| crystal | symmetry | case | theory | remark | result |
|---|---|---|---|---|---|
| Ge₁₃C | I4̄m2, #119 | (001) in-plane biaxial strain of +2%, no out-of-plane cell relaxation | GFN1-xTB (tight binding) | - | density of states within about 0.4 eV of the Fermi energy 0.101 states/eV per atom; strain energy per atom 9.426 meV/atom; average in-plane stress (tensile positive) 3.150 GPa |
| Hg₇Se₅Te₂ | R3̄m, #166 | - | r2SCAN | doubtful | density of states within about 0.4 eV of the Fermi energy 0.395 states/eV per atom |